Simulation summary

FePd<sub>2</sub>Au (I4/mmm) | r²SCAN (remark: the crystal is unstable) | energy released in the reaction with solid sulfur 0.94 eV per S atom
FeNiP (P-62m) | r²SCAN (remark: the crystal is unstable) | energy released in the reaction with solid sulfur 1.02 eV per S atom
Pd<sub>6</sub>GeSb<sub>2</sub> (P-62m) | r²SCAN | energy released in the reaction with solid sulfur 0.48 eV per S atom | first-stage gravimetric S uptake capacity 13.4 %
RhSbTe (P2<sub>1</sub>3) | r²SCAN | energy released in the reaction with solid sulfur 0.39 eV per S atom | first-stage gravimetric S uptake capacity 6.9 %
CoIn (P6/mmm) | r²SCAN (remark: the crystal is unstable) | energy released in the reaction with solid sulfur 1.45 eV per S atom
HfFe<sub>2</sub>Pt<sub>5</sub> (P4/mmm) | r²SCAN (remark: the crystal is unstable) | energy released in the reaction with solid sulfur 0.85 eV per S atom
HfFe<sub>2</sub>Pd<sub>5</sub> (I4/mmm) | r²SCAN (remark: the crystal is unstable) | energy released in the reaction with solid sulfur 1.62 eV per S atom
NbRh<sub>2</sub>Pd (R-3m) | r²SCAN (remark: the crystal is unstable) | energy released in the reaction with solid sulfur 1.55 eV per S atom